DFT results

According to r²SCAN+rVV10, La,Nb-codoped polar orthorhombic ZrO2 (Pca2₁) with 6.25% La and 6.25% Nb on the cation sites ((001) film, -2% biaxial strain, Zr28La2Nb2O64 SQS cell, single domain, axis 1 = long axis, axis 3 ∥ P (fluorite reference)) (remark: not checked against measurements) has a piezoelectric stress constant e33 of -1.32 C/m², a piezoelectric stress constant e31 of -1.07 C/m², a piezoelectric stress constant e32 of -1.92 C/m², a piezoelectric stress constant e15 of -0.06 C/m² and a piezoelectric stress constant e24 of 1.00 C/m². According to DFT (LDA), orthorhombic (oIII, Pca2_1) Hf0.25Zr0.75O2 with 4.69% of its oxygen sites left vacant without charge compensation (mechanically free, single Zr24Hf8O61 SQS, monodomain, long axis as 1, polarization as 3, sign of P taken from the fluorite reference) (remark: not checked against measurements) has a piezoelectric stress constant e33 of -2.29 C/m², a piezoelectric stress constant e31 of -1.07 C/m², a piezoelectric stress constant e32 of -1.56 C/m², a piezoelectric stress constant e15 of -0.16 C/m² and a piezoelectric stress constant e24 of 0.73 C/m². According to r²SCAN+rVV10, wurtzite Ga0.75Sc0.25N with Al on 25% of the cation sites (stress-free, one quasi-random Ga24Sc12Al12N48 cell, single domain) (remark: not checked against measurements) has a piezoelectric stress constant e33 of 1.76 C/m², a piezoelectric stress constant e31 of -0.58 C/m², a piezoelectric stress constant e15 of -0.27 C/m² and an e31,f piezoelectric coefficient of a substrate-clamped film of -1.40 C/m². According to hybrid DFT (HSE06), ZnO (wurtzite), Li content 8.33% and Al content 8.33% of cation sites (fully relaxed, single Zn40Li4Al4O48 SQS, single domain) (remark: not checked against measurements) has a piezoelectric stress constant e33 of 1.04 C/m², a piezoelectric stress constant e31 of -0.57 C/m², a piezoelectric stress constant e15 of -0.40 C/m² and an e31,f piezoelectric coefficient of a substrate-clamped film of -1.07 C/m².